DFT results

PBEsol+DMFT at 600 K with a fixed double counting, paramagnetic predicts that AlBMn (space group C2/m) has a paramagnet's gap by DMFT of 0.0 eV, a mass enhancement by DMFT of 1.40, an electronic heat capacity coefficient γ by DMFT, per formula unit of 3.7 mJ/(mol K²), a largest instantaneous local moment along one axis by DMFT of 1.89 μB and a paramagnet's largest lasting local moment along one axis by DMFT of 0.20 μB.
the RPA on the spins' coupling (on r²SCAN+U's orbitals) gives CoIn2O4 (space group Fd-3m) (remark: too small to rank the orders) a lead of parallel spins by the RPA of -4 meV per magnetic atom.
r²SCAN+U gives CoF6Zn (space group R-3) a shear modulus of 35 GPa and a Young's modulus of 82 GPa.
AFQMC on cohesion (with the RPA's size correction) predicts that layered perovskite O4Sr2Ti has a cohesive energy by AFQMC of 5.985 eV per atom and a share of the cohesive energy that comes from correlation of 37 %.